According to r2SCAN, an In atom (neighbours O at 2.10, 2.13, 2.13, 2.17 and 2.19 Å; nearest metal Ga at 2.98 Å; 2.29 Å from the defect) at an O vacancy (charge +2; the missing O was bonded to 1 In, 1 Ga and 1 Zn; nearest metals In at 2.3 Å, Zn at 2.5 Å, Ga at 2.7 Å, In at 3.4 Å and In at 3.5 Å) in amorphous mixed oxide of indium, gallium and zinc in the atomic proportions 1:1:4 (remark: such values missed their lab check, which had only other elements; a learned potential made the glass) has a C_Q(¹¹⁵In) of 312 MHz and a quadrupolar asymmetry of 0.12.
At the scalar-relativistic CCSD(T) level, an isolated pair of neutral Si and I atoms (lowest electronic state found, relative to the separate atoms) (remark: not checked against measurements) shows a V(r = 0.45 Å) of 1859.8 eV, a V(r = 0.5 Å) of 1388.7 eV, a V(r = 0.6 Å) of 830.5 eV, a V(r = 0.7 Å) of 507.2 eV, a V(r = 0.8 Å) of 313.3 eV and a V(r = 0.9 Å) of 200.9 eV.
According to PBE0-D3(BJ)//ωB97X-D3(BJ), the gas-phase dissociative ionization e⁻ + Zn(OEt) → Zn⁺ + OEt + 2 e⁻ (remark: not checked against measurements; a structure keeps a stray imaginary mode) has a thermochemical reaction threshold ΔE(0 K) of 10.38 eV.
At the rev-vdW-DF2 level, Ni(CO)4 adsorbed on Ni/Si-terminated NiSi(111) precovered with 2.6 Si per nm² (1.16 nm² cell) (remark: this method missed its lab check on clean surfaces) shows an E_ads (negative if bound) of -0.39 eV.
According to LC-ωPBE-D3(BJ)/SMD//B3LYP-D4, the reaction in which H₂O₂ in water oxidizes the silicon–germanium bond of the SiGe model cluster SiH₂(GeH₃)-GeH₃ (3 further explicit waters, etchant at 1 mol/L, multistep oxidation) (remark: this method missed its lab check; ωB97M-V's barriers for Ge and SiGe are far above those from measured etch rates) has a largest free energy barrier at 25 °C measured from the reactants or any preceding minimum of 145.4 kJ mol⁻¹ and a log10(k_Eyring/s⁻¹) per bond at 25 °C with 1 mol/L etchant of -12.7.
According to harmonic transition-state theory on RPBE//rev-vdW-DF2, Br loss from adsorbed MoO₂Br to give MoO₂* and Br* on β-Mo₂N(001) with Mo/N termination (remark: the barrier may be too low, as DFT didn't follow the whole path) has a log10 k_fwd (s⁻¹) at 200 °C of 5.7, a log10 k_fwd (s⁻¹) at 300 °C of 6.9, a log10 k_fwd (s⁻¹) at 400 °C of 7.7 and a log10 of the backward rate constant in site⁻¹ s⁻¹ at 300 °C and unit coverages of 2.8.
According to r2SCAN, an O atom (bonded to 3 In; 3.25 Å from the defect) at interstitial H (charge +1; as a hydroxyl; nearest metals Zn at 2.4 Å, Zn at 2.4 Å, In at 2.6 Å, Zn at 2.7 Å and In at 2.9 Å) in amorphous InGaZnO₄ quenched at 3 K/ps (remark: not checked against measurements; a learned potential made the glass; without the cell's charged background, about 0.2 eV higher per unit of positive charge; with the core hole its sign may differ) has a ΔEB(O 1s, initial state) with respect to the pristine-film O average of -0.38 eV and a change in the atom's initial-state O 1s binding energy on introducing the defect of 0.05 eV.
At the ωB97M(2)//PBE0-D3(BJ) level, the gas-phase reaction Sn(NEt2)4 → Sn(NHEt)(NEt2)3 + C2H4 (remark: not checked against measurements) shows a ΔH^‡(298 K), single step of 262.2 kJ mol⁻¹.
According to r²SCAN + spin-orbit coupling, LuNiGa₄ [Cmcm] (r2SCAN structure, axes a < c < b) has an areal ballistic conductance for transport normal to the (001) plane of 0.497 ×10¹⁵ S/m², an areal ballistic conductance for transport normal to the (100) plane of 0.567 ×10¹⁵ S/m², an areal ballistic conductance for transport normal to the (010) plane of 0.353 ×10¹⁵ S/m², an areal ballistic conductance for transport normal to the (110) plane of 0.555 ×10¹⁵ S/m², an areal ballistic conductance for transport normal to the (101) plane of 0.546 ×10¹⁵ S/m² and an areal ballistic conductance for transport normal to the (011) plane of 0.473 ×10¹⁵ S/m².
At the harmonic transition-state theory on r²SCAN+rVV10//rev-vdW-DF2 level, the reaction MoO2I2* → MoOI2* + O* on Mo(111) (remark: the same calculation in rev-vdW-DF2 missed its lab check on barriers; a bond is so stretched that an adsorbate may be little more than its pieces; a lower minimum than the products' lies just after the saddle; it probably has a faster way to split) shows a log10 of the backward rate constant in site⁻¹ s⁻¹ at 300 °C and unit coverages of 7.7.
At the binary-encounter-Bethe (BEB) theory on Hartree-Fock orbitals with an ωB97M-V threshold level, gaseous MoCp(OMe)2 (name: (cyclopentadienyl)dimethoxomolybdenum) (remark: not checked against measurements; its ionization threshold is unsure; Hartree-Fock's electronic state may differ from DFT's) shows an electron-impact total ionization cross section (TICS) at 8 eV of 0.293 Å², an electron-impact total ionization cross section (TICS) at 10 eV of 0.774 Å², an electron-impact total ionization cross section (TICS) at 12 eV of 1.87 Å², an electron-impact total ionization cross section (TICS) at 15 eV of 4.01 Å², an electron-impact total ionization cross section (TICS) at 20 eV of 8.67 Å² and an electron-impact total ionization cross section (TICS) at 30 eV of 16.0 Å².
According to r2SCAN, F on O's site next to interstitial H in monoclinic ZrO2 [P21/c] (charge 0, at a 3-fold site of O, C1 symmetry, local vibrational mode: the 3rd highest of 3) has a harmonic vibrational frequency of 964 cm⁻¹ and an ω_harm (72-site cell, 1 k-point) of 958 cm⁻¹.
According to ωB97M-V/C-PCM//B3LYP-D4, H₂F₃⁻-mediated Si–O bond scission in the SiO₂ model cluster Si(OSiH₃)F₂-OSiH₃ in water (3 further explicit waters, etchant at 1 mol/L, associative path) (remark: this method missed its lab check; in ωB97M-V/SMD it lies below a neighboring minimum, so is no barrier from that side) has a relative Gibbs energy of the third transition state (hydrogen transfer, 25 °C, separated reactants = 0) of 11.5 kJ mol⁻¹.
At the rev-vdW-DF2 level, the reaction WOCl4(g) + 4 SiH3N(CH3)2(g) → WSi2(s) + 3 CH3NCH2(g) + 2 SiCl2(g) + HCN(g) + CO(g) + 10 H2(g) (remark: this method missed its lab check, putting depositions too far uphill) shows an E_elec(products) − E_elec(reactants) of 8.38 eV, a reaction Gibbs energy at 200 °C with all gaseous species at partial pressures of 1 bar of -0.48 eV, a reaction Gibbs energy at 300 °C with all gaseous species at partial pressures of 1 bar of -2.01 eV and a reaction Gibbs energy at 400 °C with all gaseous species at partial pressures of 1 bar of -3.56 eV.
According to rev-vdW-DF2//r²SCAN+rVV10, the reaction Zr(C2H5)* + 3 F* → Zr vacancy + ZrF3(C2H5)(g) at a top Zr atom (originally bonded to 6 F) on (100) surface of β-ZrF₄ (1.54 nm² cell) (remark: not checked against measurements) has an energy required for desorption of the etch product of 2.80 eV.
According to PBE0-D3(BJ)//ωB97X-D3(BJ), the gas-phase dissociation Mo(NtBu)2H → Mo(NtBu)H + NtBu (remark: not checked against measurements; the double hybrid and the other functionals disagree) has a dissociation energy at 0 K of 4.63 eV.
At the DD-PBE0 on HSE06 geometries level, the Fe_Si defect in 4H-carborundum (4H polytype, charge +2, spin 1, on the hexagonal site of Si, about C3v symmetry, nucleus: Si with 4 C at 1.88 to 1.89 Å, 5.33 Å from the atom with the most spin, mean of 9 alike) (remark: may be spin-contaminated; the isotropic part lacks core polarization) shows an isotropic hyperfine constant a(²⁹Si) of -1.17 MHz and a ²⁹Si dipolar hyperfine coupling T (A∥ = a_iso + 2T) of -0.13 MHz.
According to PBEsol on r²SCAN geometries, bismuth on a nitrogen site at an I1-type (0001) stacking fault in indium mononitride [P6₃mc] (charge 0) (remark: not checked against measurements) has a segregation energy at the site closest to the fault plane (negative = bound) of -0.098 eV.
According to r²SCAN-D4//ωB97X-D3(BJ), the gas-phase ion-pair formation e⁻ + GaMe2(OiPr) → GaMe(OiPr)⁺ + CH3⁻ + e⁻ (remark: not checked against measurements) has a thermochemical reaction threshold ΔE(0 K) of 9.46 eV.
At the HSE06 level, Cd_Sn in free-standing monolayer 1T-SnSe₂ (remark: a charge is only barely stable; such values missed their lab check) shows a double donor level (2+/+) above Ev of 0.57 eV, a double donor level (2+/+) below Ec of 0.95 eV, a (+2/+1) transition level referenced to vacuum of -6.00 eV, a donor level (+/0) above Ev of 0.58 eV, a donor ionization energy (+/0) of 0.94 eV and a (+1/0) transition level referenced to vacuum of -6.00 eV.
At the r²SCAN+rVV10 level, Ni5 cluster adsorbed on clean alpha-Al₂O₃(0001) (lowest heaped or upright form) shows a shortest Ni-Ni distance in the cluster of 2.27 Å, a d_min(O_surf) of 1.96 Å, a cluster net charge from Bader analysis of 0.09 e, a net Hirshfeld spin moment of the cluster of 5.7 Bohr magnetons and an adhesion energy relative to the free cluster frozen in its supported geometry (positive = bound) of 5.77 eV.
At the HSE06 level, gold adatom on a free-standing trigonal-prismatic (2H) WS₂ monolayer (remark: not checked against measurements) shows an uncharged-defect formation energy (μ_Au from bulk fcc Au) of 2.54 eV.
At the r²SCAN+rVV10 level, α-PbO2-type TiO2 with 2 Er for Ti and 1 O vacancy in 8 formula units (lowest arrangement found, stress-free, space group P1) (remark: not checked against measurements; the α-PbO2-type cell is probably only metastable; the α-PbO2-type cell is partly reconstructed; the α-PbO2-type cell's phonons weren't tested) shows an average bond length dav of Ti of 1.927 Å, an ECoN(Ti) of 5.2, an average bond length dav of Er of 2.272 Å and an ECoN(Er) of 6.8.
According to harmonic transition-state theory on rev-vdW-DF2, H loss from CH₃CCH₂* to give CH₂CCH₂* and H* on the N-terminated (101̄1) facet of epsilon-TaN (remark: this method missed its lab check on barriers) has a log10 k_fwd (s⁻¹) at 200 °C of 10.1, a log10 k_fwd (s⁻¹) at 300 °C of 10.7, a log10 k_fwd (s⁻¹) at 400 °C of 11.0 and a log10 of the backward rate constant in site⁻¹ s⁻¹ at 300 °C and unit coverages of 2.9.